First-principles data

DFT-PBEsol run on BaAl2O4 (space group Ama2) finished: static dielectric constant κ = 11
r2SCAN+D3(BJ) run on trigonal SrPtTeO6 (space group #149), (0001) plane strained biaxially by -3% finished: static dielectric constant κ = 8
DFT-PBEsol run on monoclinic LiCdInSe3 (space group #8) (remark: doubtful) finished: static dielectric constant κ = 10
DFT-PBEsol run on LuFCl2 (space group C2/c), at 16 GPa finished: static dielectric constant κ = 9
DFT-PBEsol run on rhombohedral ZnIn2SiO6 (space group #148) finished: static dielectric constant κ = 22
DFT-PBEsol run on triclinic MgGa2S3Te (space group #1) finished: static dielectric constant κ = 10
DFT-PBEsol run on cubic TiAuGa (space group #216) (remark: doubtful) finished: static dielectric constant κ = 28
r2SCAN+D3(BJ) run on triclinic CsRbHOCl (space group #1) finished: static dielectric constant κ = 7
DFT (LDA) run on cubic AlP, +1.2% strain applied along the [111] axis finished: static dielectric constant κ = 11; vs experiment: unstrained AlP (zincblende, F-43m): static permittivity 9.8
DFT-r2SCAN run on monoclinic Ca2ZnO2Br2 (space group #12) finished: static dielectric constant κ = 14
DFT-PBEsol run on Sr2Ca4TeSe2S3 (space group C2) finished: static dielectric constant κ = 13
DFT-PBEsol run on tetragonal Ba2CdWO6 (space group #87), P = 6 GPa finished: static dielectric constant κ = 24
DFT-PBEsol run on BaCdH2O2F2 (space group Pm) finished: static dielectric constant κ = 13
DFT-PBEsol run on cubic K2HfTeO6 (space group #225), +2.4% strain applied along the [001] axis (remark: doubtful: two programs disagree under PBEsol) finished: static dielectric constant κ = 21
DFT-PBEsol run on monoclinic ordered Al0.5Ga0.5VO4 (space group #12) finished: static dielectric constant κ = 10
DFT-PBEsol run on hexagonal ScGaAlN3 (space group #186) finished: static dielectric constant κ = 11
DFT-PBEsol run on triclinic Sb4O7 (space group #2) finished: static dielectric constant κ = 30
DFT-PBEsol run on monoclinic ordered Cd0.25Zn0.75Te (space group #6), constrained to the MgZn3Te4 lattice (remark: doubtful) finished: static dielectric constant κ = 11
DFT-r2SCAN run on monoclinic ordered MgGeP0.5Sb1.5 (space group #5) (remark: doubtful) finished: static dielectric constant κ = 14
DFT-PBEsol run on monoclinic ordered SrZr0.5Ti0.5O3 (space group #12), (001) plane strained biaxially by +1.6% finished: static dielectric constant κ = 125
DFT-r2SCAN run on orthorhombic NaS (space group #64) finished: static dielectric constant κ = 8
DFT-r2SCAN run on zinc-blende BAs, P = 12 GPa finished: static dielectric constant κ = 9
DFT-r2SCAN run on orthorhombic Y2ZrO5 (space group #36), constrained to the Bi2ZrO5 lattice finished: static dielectric constant κ = 12
AM05 run on B8 MgTe, (11-20) plane strained biaxially by -1.5% finished: static dielectric constant κ = 18; vs experiment: unstrained MgTe (β, wurtzite, P63mc): static permittivity 6.1